HSE06 on r²SCAN geometries predicts that an O atom (bonded to 2 Ga and 1 Zn; to 1 In, 1 Ga and 1 Zn without the defect; 1.57 Å from the defect) at an O vacancy (charge +2; the missing O was bonded to 1 In, 2 Ga and 1 Zn; nearest metals Ga at 2.1 Å, Ga at 2.2 Å, In at 2.7 Å, Ga at 3.0 Å and Zn at 3.1 Å) in non-crystalline In–Ga–Zn oxide with [In]:[Ga]:[Zn] = 2:1:1 (remark: such values missed their lab check; a learned potential made the glass; includes a lasting rearrangement of the glass) has a ¹⁷O quadrupolar coupling constant C_Q of -5.86 MHz.
RPBE ΔSCF on r²SCAN+rVV10 geometries gives a C atom (in C4FeO4; bonded to O and Fe; one of 2 alike) of reacted Fe(CO)5 (split into C4FeO4 (on Cu) and CO (on Cu)) on clean Cu(111) (adsorption density 1.14 nm⁻²) (remark: its lab check passed, but had no case like this; other products may be lower) a BE(C 1s) relative to the Fermi edge with single-line experimental calibration of 285.89 eV.
CCSD(T) with measured sublimation enthalpies and rev-vdW-DF2's formation energy of the solid predicts that the overall reaction NbI₅(g) + (13/2) SiH₂I₂(g) = NbSi₂(s) + (9/2) SiI₄(g) + (13/2) H₂(g) has a reaction enthalpy ΔH at T = 298 K of -2.83 eV.
r2SCAN meta-GGA predicts that Mo at the Cu(111)/β-Si₃N₄(0001) coincidence interface (solute coverage 1 atom per 0.50 nm², 9:1 coincidence cell, 0° rotation, Si₃N₄ strained -0.3% and -0.3%) (remark: not checked against measurements; an idealized interface, with no sites tried inside the Si3N4; the conductor would break within itself first; the fracture surfaces are metastable; includes a transfer of charge that parted faces wouldn't have) has an E_seg,FS (solute, bulk Cu substitutional site to Si₃N₄ fracture surface, negative if bound) of -1.16 eV.
r²SCAN+rVV10 on rescaled r²SCAN geometries predicts that Bᵢ migration in nickel monoaluminide (NiAl) (Pm-3m, #221) (remark: not checked against measurements; one hop wasn't confirmed by a DFT saddle, so a barrier may be higher; a lower path may have been missed) has a classical energy barrier to three-dimensional migration (no ZPE) of 0.25 eV and a 3D diffusion barrier with r2SCAN zero-point correction of 0.22 eV.
transition-state theory on r²SCAN+rVV10 (no better than guessing on published processes) predicts that the initial uptake of tetrakis(dimethylamido)hafnium after the inhibitor butylphosphonic acid (100 Pa; a layer with a one-molecule gap in each cell wherever it stays) on bare TiN(100) vs. amorphous HfO₂ (6.7 OH nm⁻²) (p_precursor = 10 Pa) (remark: this method missed its lab check on sticking probabilities; first steps on ideal surfaces, not a film's selectivity; one patch of a glass that a learned potential made; the limits are for a further step that takes 1 s or no time; this approach missed its lab check on selectivity; uptake on HfO2 may be too high; uptake on TiN(100) is rough) has a log₁₀ of uptake rate on TiN(100) over HfO₂ (lower limit, 350 °C) of -18.9 and an upper-bound log10 uptake-rate ratio TiN(100)/HfO₂ at 350 °C of -16.5.
ωB97M-V/SMD//B3LYP-D4 predicts that the first intermediate in NH₃-induced Si–O bond rupture in water for a Si(OH)F₂–OSiH₃ cluster representing SiO₂ (3 further explicit waters, etchant at 1 mol/L, associative path; at this point: adduct) has a WBI of the Si–O bond to the leaving group of 0.69, an IAO partial charge of the central Si of 1.96 e, a partial charge on the leaving oxygen from intrinsic atomic orbital analysis of -1.03 e and a Wiberg bond index of the newly formed Si–N bond of 0.43.
harmonic transition-state theory on rev-vdW-DF2 gives the reaction CNH2* → CNH* + H* on Al-terminated RuAl(100) (remark: this method missed its lab check on barriers) a log10(k1/s⁻¹), forward step, T = 200 °C of 5.7, a log10(k1/s⁻¹), forward step, T = 300 °C of 7.0, a log10(k1/s⁻¹), forward step, T = 400 °C of 7.9 and a log10 kb (s⁻¹ per site, unit coverages) at 300 °C of 2.1.